DFT results

the CaCrF₆ (0001) surface in R3̄, rhombohedral (top layer a half-occupied layer of Ca, then 3 F, from the bulk band edges) was studied in HSE06, where its VBM depth below vacuum equals 10.3 eV.